Within r²SCAN, R3m InGaZnO4 with Sc substituted for 6.25% of the Zn atoms (7.7×10²⁰ cm⁻³) (crystal with Ga layers distinct from Zn layers, charge-neutral ordered dopants, undoped r2SCAN cell, 3m dopant site) (remark: not checked against measurements) is found to have an average first-shell distance around scandium of 2.010 Å, a smallest interatomic separation between Sc and its nearest neighbors (NN) of 2.010 Å, a longest Sc nearest-neighbor bond length of 2.012 Å, a distance of Sc from the ideal lattice position of 0.06 Å and an average nearest-neighbor distance of the replaced atom in the undoped crystal of 1.987 Å.